First-principles data

- Mo₄Cu (space group No. 87): DFT-r2SCAN density 9.911 g/cm³, mean distance to the nearest neighbour 2.637 Å, lattice constant a 6.869 Å, lattice constant c 3.178 Å, mean distance from the Cu site to its 14 nearest neighbours 2.870 Å
- LaOs₂Al₂B (space group No. 123): DFT-PBEsol volume 16.5 Å³/atom
- ScAlN2 (space group P-4m2), -2% biaxial strain in the (001) plane: DFT-r2SCAN lattice constant a 3.196 Å, lattice constant c 4.769 Å, density 3.407 g/cm³, mean distance to the nearest neighbour 1.958 Å, shortest distance from Sc to its first shell of neighbours 2.074 Å, longest distance from Sc to its first shell of neighbours 2.074 Å
- RhZn₂Al (space group No. 119): r2SCAN+SOC volume 13.6 Å³/atom
- FePO (space group No. 14): mTASK largest spin moment on one atom 1.291 μB
- HfH₂SeS (space group No. 12): r2SCAN+D3(BJ) (remark: doubtful: the cell may not be fully relaxed) highest zone-centre vibration of the computed cell 4349 cm⁻¹
- ordered Ta₀.₅Nb₀.₅Co₃ (space group No. 123): MACE-MPA-0 (machine-learned potential) shear modulus (Hill average) 113.6 GPa, Young's modulus (Hill average) 294.0 GPa, elastic constant C11 337.1 GPa, elastic constant C12 185.0 GPa, elastic constant C13 186.6 GPa, elastic constant C33 349.0 GPa
- SrCaLi (space group P4/nmm): HSEsol volume 41.0 Å³/atom
- GaSi3C3N (space group Pm): DFT (LDA) volume 10.3 Å³/atom
- In2Al2N3P (space group Cm), +1.5% uniaxial strain along [001]: DFT-r2SCAN longest distance from P to its first shell of neighbours 2.415 Å, mean transverse strain -0.415 %
- GdY3O4F4 (space group Cm): BEEF-vdW net moment 0.58 μB/atom
- Cs₃F₂I (space group No. 164): HSEsol calculated smallest direct gap 4.188 eV
- Zn₃Al (space group No. 187): MACE-MPA-0 (machine-learned potential) (remark: without LO-TO splitting) top optical phonon 153 cm-1
- CrRu₂Pb (space group No. 166): DFT (LDA) net moment 0.00 μB/atom
- MgCd₂ZnSe₄ (space group No. 25): DFT (LDA) (remark: doubtful: it includes the strain energy of another functional's geometry) energy of formation -0.72 eV/atom
- Cr₃Mo₂WB₆ (space group No. 5), on the lattice of Ta3Mo2WB6: MS0 density of states within about 0.4 eV of the Fermi level 0.567 states/eV per atom
- Cd₄BiTeSBr (space group No. 119): DFT-r2SCAN volume 26.3 Å³/atom
- Y₄RuCo (space group No. 97), on the lattice of Sc4RuCo: DFT-PBEsol (remark: without LO-TO splitting) top optical phonon 248 cm-1
- Sr₂AlGeP (space group No. 11): DFT-PBEsol shear modulus (Hill average) 24.34 GPa, Young's modulus (Hill average) 62.14 GPa, Poisson's ratio (Hill average) 0.276, longitudinal speed of sound in a polycrystal 4.509 km/s, transverse speed of sound in a polycrystal 2.507 km/s, elastic Debye temperature 279.8 K
- La₃ScSe₄O₄ (space group No. 5): DFT (LDA) (remark: doubtful: it includes the strain energy of another functional's geometry) energy of mixing from ScSeO and LaSeO in the Cmce structure 24.23 meV/atom
- K₂Bi₂O₂SSe (space group No. 99): DFT-PBEsol mean electron mass 0.22 m_e
- MgSnO2 (space group I4mm), +1% biaxial strain in the (100) plane, other dimensions held: B3LYP calculated smallest direct gap 3.487 eV
- CaAg₂SiS₄ (space group No. 23): optB88-vdW mean electron mass 0.25 m_e
- alpha-anhydrous cadmium sulfate: DFT-r2SCAN lowest optical phonon at the zone centre (negative if imaginary) 63.83 cm⁻¹